First-principles data

We ran PBEsol on a (0001) film of Ag3Sn (about 7 Å thick, with Bi for the outermost Sn) (remark: doubtful) and found that its mean density of states in a window of roughly ±0.2 eV centred on E_F is 0.325 states/eV per atom.
We ran PBEsol on monoclinic Ti3InN [C2/m] and found that its mean density of states in a window of roughly ±0.2 eV centred on E_F is 0.668 states/eV per atom, its modulus of rigidity (Hill average) is 71.04 GPa, its modulus of elasticity (Hill average) is 182.9 GPa, its ν_VRH is 0.287, its speed of sound (longitudinal, polycrystalline) is 6.212 km/s and its transverse acoustic velocity v_T in polycrystalline form is 3.393 km/s.
When the (100) surface of Au4In [I4/m] (9.9 Å film) is calculated with r2SCAN+D3(BJ), the mean density of states in a window of roughly ±0.2 eV centred on E_F is 0.278 states/eV per atom.
We ran MS-PBEl on tetragonal WFePt2 [P4/mmm] and found that its mean density of states in a window of roughly ±0.2 eV centred on E_F is 0.493 states/eV per atom, its average band velocity magnitude at E_F is 5.165 10⁵ m/s, its spin polarisation near the Fermi level is -30.00 % and its maximum site-projected spin moment is 3.158 μB.
We ran HSE06 on the hexagonal NbCrSi(10-10) surface [P-62m] (film 5.7 angstroms in thickness) and found that its mean density of states in a window of roughly ±0.2 eV centred on E_F is 0.466 states/eV per atom, its spin polarisation near the Fermi level is -48.67 % and its maximum site-projected spin moment is 2.930 μB.
We ran PBEsol on a thin film exposing the (10-10) face of Fe3Sn (about 9 Å thick, with gallium in place of the outermost tin) and found that its mean density of states in a window of roughly ±0.2 eV centred on E_F is 0.875 states/eV per atom, its spin polarisation near the Fermi level is -32.69 % and its maximum site-projected spin moment is 2.542 μB.
When the tetragonal CaPdPtGe2(100) surface [P4/nmm] (film 8.6 angstroms in thickness) is calculated with LDA, the mean density of states in a window of roughly ±0.2 eV centred on E_F is 0.547 states/eV per atom.
When the tetragonal SrAg2Al2(100) surface [I4/mmm] (film 8.7 angstroms in thickness) is calculated with LDA (remark: doubtful), the mean density of states in a window of roughly ±0.2 eV centred on E_F is 0.630 states/eV per atom.